r2SCAN meta-GGA run on Fe7B3 (P63mc, no. 186) finished: ⟨V_Bader⟩(Fe) = 10.0 Å³, ⟨V_Bader⟩(B) = 8.6 Å³
r2SCAN meta-GGA run on Sc2PtGe2 (P4/mbm) finished: CIELAB lightness L* = 73, redness (a*) = 0.00, CIE 1976 b* coordinate = 0.00, chroma (C*ab) = 0.00
r2SCAN meta-GGA run on Sr2Zn3Al4Sn (P-4m2, no. 115) finished: average imaginary part of the interband relative permittivity (800–2500 nm) = 25
r2SCAN meta-GGA run on Al3Sn(BO3)4 (R32, no. 155) finished: electron DOS effective mass = 4.4 mₑ, CB effective density of states at 300 K = 2.3e+20 cm^-3, CB1–CB2 separation within the CBM spin channel = 0.09 eV, hole mass = 8.4 mₑ, valence-band density-of-states effective mass = 9.2 mₑ, effective density of states in the valence band at 300 K = 7e+20 cm^-3
r²SCAN+rVV10 run on CsSrYCl6 (P312, no. 149) finished: Sr quadrupolar coupling magnitude = 13.7 MHz, highest ν_NQR(Sr) = 2.28 MHz, Vzz at the Y nucleus = -0.57 ×10²¹ V/m², asymmetry parameter η of the Y EFG tensor = 0.00, Vzz at the Cl nucleus = 3.13 ×10²¹ V/m², asymmetry parameter η of the Cl EFG tensor = 0.59
r2SCAN meta-GGA run on Ce2PaNp3P6 (C2/m, no. 12) finished: average volume per atom = 24.3 Å3/atom
r2SCAN meta-GGA run on Sr2InSn2 (P4/mnc) finished: density of states at the Fermi energy = 0.25 per eV per atom
r²SCAN+rVV10 run on C11H10N4O3 (P-1, no. 2) finished: convex hull distance ΔE_hull = 219 meV atom⁻¹, atomization energy per atom = 5.09 eV per atom, density ρ = 1.58 g cm⁻³
r²SCAN+rVV10 run on Sn2GeTe3 (Pm, no. 6) finished: mh at 17° to [001] = 0.059 mₑ, effective mass of holes at 17° to the bc-plane normal = 0.11 mₑ, hole effective mass along [010] = 0.17 mₑ
HSE06 hybrid DFT run on K2Ag2BaCl6 (C2/m) finished: calculated direct gap Eg^dir = 4.56 eV, calculated fundamental gap including spin–orbit effects = 4.42 eV
r²SCAN+rVV10 run on Cs4KNaSb2 (P-6m2), 121Sb Mössbauer spectrum finished: average Mössbauer isomer shift (IS) referenced to InSb = 0.84 mm/s
r2SCAN meta-GGA run on EuAu2Ge2 (I4/mmm, no. 139) finished: d ln M/d ln V = 0.04, inverse volume compressibility = 82.8 GPa
r2SCAN meta-GGA run on Ba12MgAg6 (Im-3) finished: Mg local moment = 0.37 μ_B
HSE06 hybrid DFT run on TlNpWO6 (C2/m, no. 12) finished: calculated bandgap energy = 1.99 eV
r2SCAN meta-GGA run on FeAuZn (P4/nmm, no. 129) finished: ΔEf = -0.07 eV per atom
r²SCAN shifted to the HSE06 gap run on Na2Ra2UO2S4 (P-1, no. 2) finished: principal refractive index at 589 nm (24° from a) = 2.08, index of refraction at 589 nm for light polarized 41° from the c-axis = 2.30, refractive index n at 52° from [010] (λ = 589 nm) = 2.38